Calculated properties

We ran ωB97X-D3(BJ) on the gas-phase silylation MoOCl3 + SiH4 → MoO(SiH3)Cl2 + HCl and found that its reaction entropy at 298 K and 1 bar is 2.3 J/(mol K) and its zero-point contribution to the reaction enthalpy is -1.6 kJ/mol.
We ran ωB97X-D3(BJ) on the gas-phase addition pathway from MoO2F2 + HCl to MoO(OH)ClF2 and found that its reaction entropy at 298 K and 1 bar is -130.1 J/(mol K) and its zero-point contribution to the reaction enthalpy is 12.8 kJ/mol.
When the reaction MoO2F2(g) + SiH4(g) → MoO2(SiH3)F(g) + HF(g) is calculated with ωB97X-D3(BJ) (remark: a species has a lower, rearranged form), the reaction entropy at 298 K and 1 bar is 17.2 J/(mol K) and the zero-point contribution to the reaction enthalpy is 0.6 kJ/mol.
We ran ωB97X-D3(BJ) on the gas-phase abstraction Ru(EtCp)2 + H → Ru(cyclo[C(CH2CH2)CHCHCHCH])(EtCp) + H2 and found that its reaction entropy at 298 K and 1 bar is 27.0 J/(mol K) and its zero-point contribution to the reaction enthalpy is -13.2 kJ/mol.